{"formula": "amorphous form of InGaZnO4", "case": "Zn atom (with a share of the trapped electrons; neighbours O at 1.96, 1.99 and 2.11 Å; nearest metal Ga at 2.46 Å; 3.58 Å from the defect) at interstitial H (charge -1; as a hydroxyl; nearest metals In at 2.6 Å, Zn at 2.6 Å, Ga at 2.7 Å, In at 2.7 Å and In at 2.7 Å)", "xc": "LAK on r2SCAN geometries", "remark": "such values missed their lab check; a learned potential made the glass; metals trap two of the electrons, and in HSE06 such forms are almost never as stable as charge +1", "⁶⁷Zn quadrupole coupling C_Q (eQV_zz/h) [MHz]": 18.2, "EFG asymmetry parameter η": 0.18}